formula, case, functional, remark, (+2/0) charge transition level above the a-In3GaZn2O8 VBM [eV]
defect complex of Mg_In and H near the interface of amorphous HfO2 on amorphous In3GaZn2O8, 3.2 Å into the amorphous In3GaZn2O8 from interface 1, HSE06 hybrid DFT, one site in one model; the glass itself may hold the carrier; this method missed its lab check, 0.81